Computed values

[DFT-LDA] PtNb2Te6 (space group C2/m, #12) (remark: doubtful: it includes the strain energy of another functional's geometry): energy of formation = -0.43 eV/atom
[PBEsol+DMFT] V2Fe3Sn3 (space group Pmmm), on the lattice of Mn2Fe3Sn3: largest lasting moment of a d shell in the paramagnet = 1.744 μB, largest instantaneous moment of a d shell = 2.227 μB, mass enhancement of the quasiparticles = 3.591
[r2SCAN+D3(BJ)] C9H9ClO3 (space group P2_1, #4), at 0.5 gigapascals: change in volume = -3.848 %
[r²SCAN] Cu3Co2PtNi2 (space group Fmmm, #69): longitudinal speed of sound in a polycrystal = 5.200 km/s, transverse speed of sound in a polycrystal = 2.647 km/s, elastic Debye temperature = 387.5 K
[r²SCAN] MoRuCoAl9 (space group R3, #146) (remark: doubtful: it includes the strain energy of another functional's geometry): energy of formation = -0.31 eV/atom
[HSE] ordered CsSbTe0.5Se1.5 (space group P1, #1): calculated smallest direct gap = 2.208 eV
[HSE] Co6HfGe4 (space group P-6m2, #187): volume = 12.4 Å³/atom
[PET-OMat-S (machine-learned potential)] Ru2AgCu3 (space group Amm2, #38), under uniaxial strain of +1.5% in the [001] direction: volume = 13.8 Å³/atom
[r²SCAN] Ba2CuPd3Zn4 (space group C222, #21), [100] axis strained by +2%, remaining dimensions unchanged: mean distance to the nearest neighbour = 2.718 Å, shortest distance from Pd to its first shell of neighbours = 2.553 Å, longest distance from Pd to its first shell of neighbours = 2.584 Å
[MACE-MPA-0 (machine-learned potential)] Hf2Al2C3 (space group C2/m): shear modulus (Hill average) = 113.6 GPa, Young's modulus (Hill average) = 281.1 GPa, Poisson's ratio (Hill average) = 0.238, longitudinal speed of sound in a polycrystal = 6.299 km/s, transverse speed of sound in a polycrystal = 3.695 km/s, elastic Debye temperature = 522.0 K
[r²SCAN] Ta3B2 (space group P4/mbm, #127): energy of formation = -0.74 eV/atom
[OFR2] Tl2AgRhCl6 (space group Fm-3m, #225) (remark: doubtful): hole mass (harmonic mean over directions) = 2.749 m_e